Simulation summary

formula & symmetry & theory & result \\
\hline
Cs2Rb2OI2 & I4/mmm & r²SCAN+rVV10 & atomic volume 42 A^3/atom \\
indium gallium germanide (In2Ga2Ge) & P4/mbm, tetragonal & DFT (r2SCAN) & absorption cross section per unit volume of a small sphere in water from 400 to 700 nm 5.0 μm²/μm³; absorption cross section per unit volume of a small sphere in water from 700 to 1350 nm 1.3 μm²/μm³ \\